DFT results

a-C35Si65 (2.611 g/cc) was studied in r2SCAN+rVV10 (remark: a learned potential made the glass), where its Young's modulus equals 198 GPa, its mean bond length equals 2.056 Å, its formation energy equals 0.231 eV/atom and its pressure equals -4.9 GPa.
a-Si₀.₆₆B₀.₃₄O₀.₅₇₉N₀.₈₃₄ was studied in r2SCAN with HSE06's shift (remark: a learned potential made the glass), where its calculated Tauc gap equals 4.75 eV and its refractive index at 633 nm equals 1.793.
a-ZnO-SiO2-WO3 (molar ratio 58:30:12) was studied in r2SCAN with HSE06's shift (remark: a learned potential made the glass), where its refractive index at 633 nm equals 1.789.
Within r2SCAN with HSE06's shift, a-SiO2-B2O3-ZrO2 (molar ratio 80:14.3:5.7) (remark: a learned potential made the glass) is found to have a refractive index at 633 nm of 1.486.
Within HSE06, a-La2O3-SiO2-Ta2O5-Al2O3 (molar ratio 41:36.1:12.3:10.7) (remark: a learned potential made the glass) is found to have a calculated gap with tail states of 5.43 eV.
Within r2SCAN with HSE06's shift, a-Se57Ge37As6 (remark: a learned potential made the glass; this method failed a lab check: Tauc gap, between like materials) is found to have a calculated Tauc gap of 1.30 eV.
a-SiO2-B2O3-Na2O-Al2O3 (molar ratio 66.7:14.7:12:6.7) was studied in r2SCAN (remark: a learned potential made the glass), where its static dielectric constant equals 4.66.
a-ZnO-GeO2-WO3 (molar ratio 50:30:20) was studied in r2SCAN+rVV10 (remark: a learned potential made the glass), where its density equals 5.500 g/cm³, its Young's modulus equals 70.6 GPa, its mean coordination of the cations equals 4.53, its mean bond length equals 1.888 Å and its formation energy equals -1.84 eV/atom.